An H atom (neighbours Ga at 1.72 Å (which has 3 O), Zn at 1.79 Å (3 O); nearest O at 2.72 and 2.74 Å) at an O vacancy holding one H (charge -1; as H on metal; the missing O was bonded to 2 In, 1 Ga and 1 Zn; nearest metals Zn at 1.9 Å, Ga at 2.0 Å, In at 2.6 Å, In at 2.8 Å and Ga at 3.2 Å) in InGaZnO4 (amorphous, low density, 5.53 g/cm³) was studied in r²SCAN (remark: such values missed their lab check, which had only other elements; a learned potential made the glass; metals trap two of the electrons, and in HSE06 such forms are almost never as stable as charge +1), where its ²H quadrupole coupling constant C_Q equals 0.070 MHz and its quadrupolar asymmetry equals 0.06.